formula, symmetry, functional, result
Ca8Nb7VO24(O2)4, P1, DFT-r2SCAN, net magnetic moment 0.00 μB per atom
RbLa2CuW4O16, P1, DFT-HSE06, formation energy -2.41 eV per atom
MgIrGa, Pnma, DFT-r2SCAN, volume 16.4 Å³ per atom
GaIrNb6, "Pm-3, #200", DFT-r2SCAN, volume 17.1 Å³ per atom